Task: estimate the r2SCAN result for PdHf3Sb7 (space group No. 62).
Answer: DOS(E_F) 0.29 per eV per atom

Task: estimate the r2SCAN result for Pt2ZrGa (space group P63/mmc).
Answer: DOS(E_F) 0.52 per eV per atom

Task: estimate the r2SCAN result for V4Rh5Pt4 (space group I4/m).
Answer: DOS(E_F) 0.81 per eV per atom

Q: What does r2SCAN give for CaZnIn4 (space group Cmcm)?
A: The DOS(E_F) is 0.36 per eV per atom.

Task: estimate the r2SCAN result for Ga4AgPt3Sr2 (space group No. 115).
Answer: DOS(E_F) 0.48 per eV per atom

Task: estimate the r2SCAN result for Zn5Cu5Zr2 (space group No. 47).
Answer: DOS(E_F) 0.33 per eV per atom

Q: What does r2SCAN give for IrTi6N4 (space group No. 63)?
A: The DOS(E_F) is 0.49 per eV per atom.

Q: What does r2SCAN give for TaSi (space group No. 71)?
A: The DOS(E_F) is 0.14 per eV per atom.

Task: estimate the r2SCAN+rVV10 result for Ba5As9 (space group No. 43).
Answer: DOS(E_F) 0.22 per eV per atom

Q: What does r2SCAN give for In3Mg13 (space group No. 38)?
A: The DOS(E_F) is 0.34 per eV per atom.

Q: What does r2SCAN give for cubic Laves phase Pt2Ho?
A: The DOS(E_F) is 0.49 per eV per atom.

Q: What does r2SCAN give for ZnAl2 (space group P-3m1)?
A: The DOS(E_F) is 0.33 per eV per atom.

Q: What does r2SCAN give for Ga5VTi6 (space group No. 10)?
A: The DOS(E_F) is 0.52 per eV per atom.

Task: estimate the r2SCAN result for PuMgCaN3 (space group No. 11).
Answer: DOS(E_F) 0.17 per eV per atom

Q: What does r2SCAN give for Ba3Au3Zn8 (space group C2/m)?
A: The DOS(E_F) is 0.36 per eV per atom.

Task: estimate the r2SCAN+rVV10 result for Cu2Sr3Sb4 (space group No. 12).
Answer: DOS(E_F) 0.011 per eV per atom